With DFT (r2SCAN), we obtain for an O atom (bonded to 2 In and 2 Ga; 3.99 Å from the defect) at an O vacancy holding two H (charge +2; as one H on metal and a hydroxyl; the missing O was bonded to 2 In and 1 Zn; nearest metals In at 2.0 Å, In at 2.3 Å, Zn at 2.7 Å, Ga at 3.4 Å and Ga at 3.6 Å) in amorphous-phase InGaZnO$_{4}$ (remark: such values missed their lab check; a learned potential made the glass; the structure isn't a minimum in HSE06) a ¹⁷O quadrupole coupling constant (C_Q) of -1.66 MHz and a quadrupolar asymmetry of 0.54. Calculations on the reaction O-H* + Mo(NMe2)4 → O-Mo(NMe2)3* + HNMe2 (Mo(NMe2)4 = tetrakis(dimethylamido)molybdenum) on wurtzite CoO(0001) with 5.7 bridging OH per nm² (a model of cobalt's native oxide) (1.40 nm² cell) with rev-vdW-DF2//r²SCAN+rVV10 (remark: r2SCAN+rVV10 missed its lab check on barriers; a spin crossing wasn't calculated; an electron probably moves on adsorption; includes a rearrangement of the surface; its electronic state is in doubt; this method nearly closes the oxide's gap) yield a surface reaction barrier starting from the adsorbed state of 1.03 eV. Calculations on the aqueous cleavage of the Ga-O bond of [Ga(OH)3-OSi(OH)3]⁻ (a cluster model of a silicate of Ga) by F⁻ (3 further explicit waters, etchant at 1 mol/L, a path on which the metal first binds the new group) with B3LYP-D4/C-PCM (remark: this method missed its lab check; continuum solvation is poor at so high a charge; the metal has fewer neighbors than in many solids, so may react far more easily than its film; the metal may hold too few waters; ωB97M-V's barriers on metals are below measured ones; forms with a further bridge, which can be much lower, were left out) yield a ΔG at 25 °C from the lower to the upper of the two points defining the ωB97M-V barrier of 50.6 kJ/mol. With ωB97M-V without VV10//ωB97X-D3(BJ), we obtain for gaseous AlMe2(iPr) (name: isopropyldimethylaluminium) a permanent electric dipole moment of 0.20 D. With DFT (r2SCAN), we obtain for InAs (F-43m) with Bi on 3.12% of the As sites (5.6×10²⁰ cm⁻³) (periodic array of neutral dopants, at the undoped r2SCAN+rVV10 lattice, no spin-orbit coupling) (remark: not checked against measurements) a dopant scattering strength for electrons 1.27 eV from the band edge at scattering vector 0.90 Å⁻¹, as rms matrix element times cell volume of 61 eV Å³. With PBE0-D3(BJ)//ωB97X-D3(BJ), we obtain for the gas-phase DEA process e⁻ + Se(NH$_{2}$) → Se + NH$_{2}$⁻ (remark: not checked against measurements) a thermodynamic threshold energy at 0 K of 2.26 eV. With DFT (r2SCAN), we obtain for an O atom (bonded to 1 In, 2 Ga and 1 Zn; 2.96 Å from the defect) at interstitial H (charge +1; as a hydroxyl; nearest metals Zn at 2.3 Å, Zn at 2.3 Å, Zn at 2.5 Å, In at 2.6 Å and In at 2.7 Å) in amorphous indium gallium zinc oxide with an atomic ratio of In:Ga:Zn = 3:1:2 (remark: such values missed their lab check; a learned potential made the glass) a ¹⁷O quadrupole coupling constant (C_Q) of 1.80 MHz and a quadrupolar asymmetry of 0.52. With r²SCAN on r²SCAN+rVV10 geometries, we obtain for an O atom (in C4H15HfN2O3Si; bonded to Si and Hf; accepting an H bond from O) of the adsorbed product of the step Hf-O-H* + SiH(NMe2)3 → Hf-O-SiH(NMe2)2* + HNMe2 (earlier: HfCl4 binds at O-H and loses Cl as HCl, then H2O replaces the grafted group's Cl with OH, releasing HCl (three times)) on α-cristobalite SiO2(101) with 4.9 single silanols per nm² (coverage 0.61 per nm²) (remark: the product may have lower forms) a ground-state Bader charge of O of -1.48 e, a Bader charge on O in the core-hole state, including the charge of the hole of -0.85 e and a Bader electron gain ΔN of the adsorbate in response to core ionization (overestimates the transferred charge) of 0.13. With hybrid DFT (HSE06), we obtain for vanadium on W's site beside a vacancy of S in free-standing monolayer 2H-WS$_{2}$ (remark: a hybrid suits the metal reservoir poorly; not checked against measurements) a formation energy when neutral (from bcc V, bcc W and α-S) of 2.89 eV. With hybrid DFT (HSE06), we obtain for wurtzite-type AlN with magnesium substituted on 16.7% and germanium on 16.7% of the cation sites (relaxed lattice parameters and positions (zero stress), one Al$_{32}$Mg$_{8}$Ge$_{8}$N$_{48}$ SQS, no configurational averaging) (remark: the same calculation in r2SCAN+rVV10 missed its lab check) a square of the thickness-mode electromechanical coupling factor k$_{t}$ of 6.0 %. Calculations on an m-ZrO$_{2}$ ($\bar{1}$01) slab in vacuum (P21/c, 8 cation layers) (after adsorption of 3 HCl per 35 Å² on each of the two surfaces) with r²SCAN+rVV10 (remark: not checked against measurements) yield an average bond length d of surface Cl atoms with 1 cation neighbor of 2.52 Å, an average net Bader charge of Cl with 1 cation neighbor at the surface of -0.65 e, an average metal–chlorine bond distance for surface Cl bonded to 2 cations of 2.58 Å, an average net atomic charge (Bader) of surface chlorine with 2 cation neighbors of -0.67 e, an average metal–oxygen bond distance for surface O bonded to 3 cations of 2.08 Å and an average net atomic charge (Bader) of surface oxygen with 3 cation neighbors of -1.29 e. Calculations on an m-Hf$_{0.5}$Zr$_{0.5}$O$_{2}$ (011) slab in vacuum (P21/c, 8 cation layers) (alternating Hf and Zr planes, -1.5% biaxial strain, clean surfaces) with r²SCAN+rVV10 (remark: this method missed its lab check) yield a bulk-referenced out-of-plane strain between cation planes 1 and 2 (labeled from the higher-vacuum-level side) of -9.6 %, a bulk-referenced out-of-plane strain between cation planes 2 and 3 (labeled from the higher-vacuum-level side) of 1.6 %, a bulk-referenced out-of-plane strain between cation planes 3 and 4 (labeled from the higher-vacuum-level side) of 0.5 %, a bulk-referenced out-of-plane strain between cation planes 4 and 5 (labeled from the higher-vacuum-level side) of 0.1 %, a bulk-referenced out-of-plane strain between cation planes 5 and 6 (labeled from the higher-vacuum-level side) of 0.0 % and a bulk-referenced out-of-plane strain between cation planes 6 and 7 (labeled from the higher-vacuum-level side) of 1.5 %. With DFT (r2SCAN), we obtain for an O atom (bonded to 2 Ga and 2 Zn at 1.95 to 2.06 Å) in amorphous In-Ga-Zn oxide (In:Ga:Zn = 1:3:2) (defect-free, quenched sample 3) (remark: such values missed their lab check; a learned potential made the glass; the sign means little, as η is near 1) a ¹⁷O quadrupole coupling constant (C_Q) of -1.59 MHz and a quadrupolar asymmetry of 0.99. Calculations on the splitting of surface-bound NiI into adsorbed nickel and iodine atoms on Si-terminated NiSi$_{2}$(111) with rev-vdW-DF2 (remark: this method puts whole depositions too far uphill) yield a reaction energy at infinite separation of the adsorbed species of 0.06 eV. With DFT (r2SCAN), we obtain for Al diffusing interstitially in trigonal diniobium nitride (space group P$\bar{3}$1m) a Q$_{B}$(Al, TS) from Bader charge analysis of 0.55 e, a transition-state aluminum magnetic moment of 0.0 Bohr magnetons, a relaxation volume at the saddle point of 15.5 Å3, a minimum Al-Nb distance at the transition state of 2.24 Å and a minimum Al-N distance at the transition state of 2.72 Å. With PBE0-D3(BJ)//ωB97X-D3(BJ), we obtain for Ni⁻ production from gas-phase NiBr by electron attachment with Br atom loss (remark: not checked against measurements; includes a large, rough spin-orbit shift) a thermodynamic threshold energy at 0 K of 2.30 eV.